Simulation summary

1. La2Sr2O5 (Cmce, #64): the Bethe-Salpeter equation (on r²SCAN's bands) BSE-calculated electron–hole binding energy of the lowest-lying spin-singlet exciton 0.626 eV, energy of the first bright exciton relative to the lowest singlet exciton 29 meV, splitting between the lowest singlet and the first non-dark singlet 0.000 meV, total oscillator strength of the first bright excitonic transition 0.13 per nm³, oscillator strength of the first bright exciton along its strongest polarization direction 0.4 per nm³, singlet–triplet energy gap ΔEST 26.9 meV
2. KCu2Se2 (I4/mmm): r2SCAN meta-GGA shear elastic modulus 16 GPa, elastic modulus (E) 41 GPa
3. zircon-type ZrSiO4: r²SCANh electronic part of the relative permittivity (εel) 3.71, lowest zone-centre optical mode frequency 141 cm^-1, highest Γ-point phonon frequency including LO–TO splitting 1116 cm^-1; vs experiment: electronic permittivity 3.84 (zircon, above 10^12 Hz)
4. FeCd2SbO6 (P2_1/c, #14), temperature: 300: r2SCAN meta-GGA (remark: without scattering by spins) largest eigenvalue of κ_lat (r2SCAN, phonon BTE, T = 300 K) 4.08 W/mK, directionally averaged lattice thermal conductivity κl at room temperature for a monoisotopic composition (Peierls–Boltzmann equation, r2SCAN) 3.90 W/mK, phononic thermal conductivity κph parallel to the crystallographic a axis at room temperature from the BTE at the r2SCAN level 4.06 W/mK, κ_lat,b (300 K, BTE, r2SCAN) 3.85 W/mK, c-axis lattice thermal conductivity at room temperature from the Boltzmann transport equation with r2SCAN 3.78 W/mK
5. CsSb5S8 (Cm, #8): an optimally tuned hybrid (PBE-based) tuned short-range exact-exchange admixture 22.5 %, quadratic spread of the Wannier function used to tune the functional 2.20 Å²
6. Fe6RhSi (P4/mmm), (111) surface: r2SCAN meta-GGA workfunction 4.5 eV
7. double perovskite NbScCa2O6, (111) face: r2SCAN meta-GGA specific surface energy 1.3 J m-2
8. TlNi2Sc2 (P4/mbm, #127): r2SCAN meta-GGA total magnetic moment per atom 0.0 μB/atom